Computed values

compound & space group & case & functional & E_form [eV] \\
\hline
As3 Yb4 & I4̄3d, cubic & neutral As vacancy (V_{As}), 28-atom supercell, As-rich conditions & PET-OMat-S (machine-learned potential) & 3.34 \\